DFT results

Within RPBE, interstitial O at the asymmetric 22° grain boundary (10 -9 -1 7)/(5 -11 6 7) in hcp Ru (site ranked 1 of 136 from the most stable by a learned potential, 0.84 solute atoms per nm²) (remark: not checked against measurements) is found to have a segregation energy, E_seg = E(segregated) − E(most stable site in bulk Ru) of -2.25 eV.